Within r²SCAN+rVV10, the band of the Ga-O stretch of OH bonded to Ga and W (mixed with the antisymmetric W-F stretch of F bonded to W; Ga-F stretch of F bonded to Ga and W; one mode per cell) at the reacting site after the step O-H* + WF6 → O-WF5* + HF on amorphous InGaZnO4 with a surface OH density of 6.9 nm⁻² (cell area 1.2 nm²) (remark: such values missed their lab check in r2SCAN+rVV10; one small patch, and a learned potential made the glass; the product may have lower forms) is found to have a harmonic normal-mode frequency of 586 cm⁻¹.
The band of the symmetric N-C stretch of CH3 bonded to N (mixed with the rock of CH3 bonded to N; Si-N stretch of N bonded to two C and Si; the higher in wavenumber of 2 such; one mode per cell) at the reacting site after the step Hf-O-H* + SiH(NMe2)3 → Hf-O-SiH(NMe2)2* + HNMe2 (earlier: HfCl4 binds at O-H and loses Cl as HCl, then H2O replaces the grafted group's Cl with OH, releasing HCl (three times)) on SiO2(101) (α-cristobalite, 4.9 single silanols/nm²) (cell area 1.6 nm²) was studied in r²SCAN+rVV10 (remark: such values missed their lab check in r2SCAN+rVV10; the product may have lower forms), where its harmonic normal-mode frequency equals 1023 cm⁻¹ and its harmonic wavenumber after deuteration (H → D) equals 855 cm⁻¹.
Within r²SCAN+rVV10, the band of the rock of CH3 bonded to N (the 3rd highest in wavenumber of 3 such; one mode per cell) at the reacting site before the step SiMe3* → SiMe2* + Me* (earlier: SiMe3(NMe2) dissociates at its bond to NMe2) on bare aluminum (111) substrate (cell area 1.1 nm²) (remark: such values missed their lab check in r2SCAN+rVV10) is found to have a harmonic normal-mode frequency of 1097 cm⁻¹ and a harmonic wavenumber after deuteration (H → D) of 838 cm⁻¹.
Within r2SCAN, the nitrogen–hydrogen complex (N_O–H_i) in cuprite Cu2O (charge 0, Cs symmetry, local vibrational mode: the 2nd highest of 5, a bend or wag of H across its bond to N) (remark: the structure may be metastable in r2SCAN) is found to have a mode frequency (harmonic) of 887 cm⁻¹ and a harmonic frequency ω with nitrogen-15 substituted for the defect's nitrogen-14 atom of 886 cm⁻¹.
Within r²SCAN+rVV10, the band of the symmetric C-H stretch of CH3 bonded to C (mixed with the symmetric C-H stretch of CH2 bonded to two C; one mode per cell) at the reacting site after the step O-H* + Si(nPr)Cl3 → O-Si(nPr)Cl2* + HCl on hydroxylated monoclinic HfO2(-111) slab carrying 2.3 bridging and 2.3 terminal OH groups per square nanometer (cell area 1.3 nm²) (remark: such values missed their lab check in r2SCAN+rVV10; the product may have lower forms) is found to have a harmonic normal-mode frequency of 3009 cm⁻¹, a 0→1 transition wavenumber (Morse oscillator estimate) of 2879 cm⁻¹ and a harmonic wavenumber after deuteration (H → D) of 2162 cm⁻¹.
C on Si's site next to P on Si's site in 3C-SiC (F-43m) (3C polytype, charge +1, Cs symmetry, local vibrational mode: the highest of 6, mostly of atoms other than the defect's C and P, in a phonon gap) was studied in RPBE at r²SCAN's lattice (remark: its lab check passed, but had no case like this), where its mode frequency (harmonic) equals 716 cm⁻¹.
Within r²SCAN+rVV10, the band of the C-H stretch of CH3 bonded to Mo and Si (the lower in wavenumber of 2 such; 2 modes per cell) at the reacting site before the step Cl* + SiMe3* → SiMe3Cl (earlier: SiMe3Cl dissociates at its bond to Cl) on bare molybdenum (110) substrate (cell area 1.1 nm²) (remark: such values missed their lab check in r2SCAN+rVV10) is found to have a mean harmonic wavenumber weighted by IR intensity of 2595 cm⁻¹, a 0→1 transition wavenumber (Morse oscillator estimate) of 2465 cm⁻¹ and a harmonic wavenumber after deuteration (H → D) of 1896 cm⁻¹.
A gain peak (mostly the symmetric Si-H stretch of SiH3 bonded to Ge) in the infrared difference spectrum (after less before, reacting groups only, field normal to the surface, 20 cm-1 line width) of the step SiH4(g) → SiH3* + H* (at the two atoms of one dimer (bare Ge and bare Ge)) on Ge(001)-2×1 with adsorbed Cl on all spectator sites (cell area 2.6 nm²) was studied in r²SCAN+rVV10 (remark: the product may have lower forms), where its harmonic normal-mode frequency equals 2224 cm⁻¹.
Within r2SCAN, the lithium–tin complex (Li_Ga–Sn_Ga) in α-GaN (charge -1, Cs symmetry, local vibrational mode: the 5th highest of 9, in a phonon gap) (remark: its lab check passed, but had no case like this) is found to have a mode frequency (harmonic) of 505 cm⁻¹ and a ν̃_harm (¹⁴N → ¹⁵N at an N 2.04 Å from the defect Li) of 496 cm⁻¹.
Within r2SCAN, B on Ge's site next to a vacancy of Si in zinc-blende SiGe (F-43m) (an ordered alloy, charge 0, C3v symmetry, local vibrational mode: the 2nd highest of 3, in a phonon gap) (remark: its lab check passed, but had no case like this; a nearby empty level may soften the modes too much; may depend on the cell's size and k-points) is found to have a mode frequency (harmonic) of 283 cm⁻¹ and a harmonic vibrational frequency with the defect's ¹¹B replaced by ¹⁰B of 288 cm⁻¹.
The band of the Hf-N stretch of NH2 bonded to Hf (mixed with the rock of CH3 bonded to N; 2 modes per cell) at the reacting site before the step N-Hf(NH2)(NMe2)2* + NH3 → N-Hf(NH2)2(NMe2)* + HNMe2 (earlier: Hf(NMe2)4 binds at N-H and loses NMe2 as HNMe2, then NH3 replaces the grafted group's NMe2 with NH2, releasing HNMe2) on β-Si3N4(0001) with surface densities of 6.0 nm⁻² for NH2 and 6.0 nm⁻² for NH (cell area 1.5 nm²) was studied in rev-vdW-DF2 (remark: such values missed their lab check in r2SCAN+rVV10; less sure, as it couples to atoms that were held), where its mean harmonic wavenumber weighted by IR intensity equals 511 cm⁻¹.
Within rev-vdW-DF2, the band of the antisymmetric C-H stretch of CH3 bonded to Ga (4 modes per cell) at the reacting site after the step GaMe3 → GaMe2* + Me* on bare ruthenium (0001) substrate (cell area 1.0 nm²) (remark: such values missed their lab check in r2SCAN+rVV10; the product may have lower forms) is found to have a mean harmonic wavenumber weighted by IR intensity of 3035 cm⁻¹.
Within PBEsol at r²SCAN's lattice, Ga on Mg's site next to N on O's site in MgO (Fm-3m) (charge 0, C4v symmetry, local vibrational mode: the only one, mainly a stretch of Ga-N) (remark: its lab check passed, but had no case like this; may lie within the host's longitudinal optical band) is found to have a mode frequency (harmonic) of 700 cm⁻¹.
Within PBEsol at r²SCAN's lattice, the silicon–yttrium complex (Si_Zr–Y_Zr) in monoclinic ZrO2 (P21/c) (charge -1, C1 symmetry, local vibrational mode: the highest of 3) (remark: its lab check passed, but had no case like this) is found to have a mode frequency (harmonic) of 888 cm⁻¹.
Within r²SCAN+rVV10, the band of the symmetric Mo-C stretch of C bonded to Mo and O (one mode per cell) at the reacting site after the step Mo(CO)6 → Mo(CO)5* + CO* on bare tungsten (110) substrate (cell area 1.1 nm²) (remark: such values missed their lab check in r2SCAN+rVV10; the product may have lower forms) is found to have a harmonic normal-mode frequency of 410 cm⁻¹.
Within rev-vdW-DF2, the band of the antisymmetric Si-H stretch of SiH2 bonded to two Si (one mode per cell) at the reacting site after the step Si2H6(g) → Si2H5* + H* (at two neighbouring top atoms (bare Si and bare Si)) on otherwise H-covered Si(111) (1.2 nm² cell) (remark: the product may have lower forms) is found to have a harmonic normal-mode frequency of 2114 cm⁻¹.